Computed values

A neutral missing Zr atom in ordered Hf$_{0.5}$Zr$_{0.5}$TaGe (I4mm) (30 atoms per supercell, pure elements as reference) was studied in PET-OMat-S (machine-learned potential), where its E$_{f}$ equals 3.7 eV.

The (010) surface of MgPdGa (Pnma) (8.3 Å film) was studied in r2SCAN+SOC, where its work function φ equals 4.2 eV.

The (101) surface of Sc5Pt4Sn (P4/mmm) (12.8 Å film) was studied in MGGAC, where its theoretical energy gap equals 0.0 eV.

Substitutional As on the Te site (next to 3 Ba, 2 Ca and 1 Sr) in ordered Ba$_{0.5}$Sr$_{0.25}$Ca$_{0.25}$Te (P2/m) (As doping level: 6.25%) was studied in r2SCAN+rVV10, where its total spin moment per cell equals 1 Bohr magnetons and its largest atomic spin magnetic moment equals 0.600 Bohr magnetons.